Hg at the In position (Hg_In) (site 2 of 2) in Mg12PtIn3 intermetallic (space group P4/mmm, no. 123) (sublattice concentration 1/6) was studied in rMS-RPBEl, where its density of states within about 0.4 eV of the Fermi level equals 0.405 states/eV per atom.
Within r2SCAN, Cu2CrGaO4 (space group C2/m) is found to have a largest spin moment on one atom of 2.557 μB.
Within HSE06, the (100) surface of MnPd8 (space group I4/mmm) (8.2 Å film) (remark: doubtful) is found to have a work function of 4.59 eV.
A (100)-oriented film of PdAg3 intermetallic (~12 Å thick ({0001} of the parent hexagonal lattice), outermost Ag replaced by Au) was studied in HSE06, where its work function equals 5.04 eV.
Within r2SCAN, Zn on a lattice site (Zn_Sn) in gray tin (Sn) (sublattice concentration 1/32) is found to have a lattice constant a of 6.530 Å, a mean distance from the doped site to its 4 nearest neighbours of 2.613 Å and a change in volume per atom of -1.672 %.
Within rMS-RPBEl, HfPtNi4 intermetallic (space group F-43m, no. 216) is found to have a density of states within about 0.4 eV of the Fermi level of 0.990 states/eV per atom.
In at the Sn position (In_Sn) in thallium tin bromide (TlSn2Br5) (space group Fmmm, no. 69) (sublattice concentration 1/8) was studied in PET-OMat-S (machine-learned potential), where its substitution energy equals 0.34 eV.
Within r²SCAN0, Cu4Hg2Si2Te7S (space group P1) is found to have a calculated band gap of 1.92 eV.